Formula, Case, Theory, Remark, Result
silicon dangling bond (three carbon neighbors) with added sulfur near the interface between SiO2 and the polar faces of 4H-SiC, "in the 4H-SiC, 0.8 Å away from interface 1 with SiO2, Si face (0001)", HSE06 hybrid DFT, "one site in one model; the site was built around H, so may be tight; a lower structure may be missing; the passivant also bonds to other atoms; not checked against measurements", "passivation reaction energy (negative if exothermic) exchanging atoms with orthorhombic S8 (Fermi level at mid-gap of 4H-SiC) 0.24 eV; passivation reaction energy (negative if exothermic) from H2S, releasing H2 (Fermi level at mid-gap of 4H-SiC) 0.66 eV"
missing N atom with added S near the SiO2/Si3N4 interface, "z = 1.1 Å into amorphous SiO2, with z = 0 at interface 1", HISS, one site in one model; the defect moves or rebonds away from this site; its rebonding leaves an atom further out short of a bond; not checked against measurements, "passivation reaction energy (negative if exothermic) exchanging atoms with orthorhombic S8 (Fermi level at mid-gap of amorphous Si3N4) -0.17 eV; passivation reaction energy (negative if exothermic) from H2S, releasing H2 (Fermi level at mid-gap of amorphous Si3N4) 0.33 eV"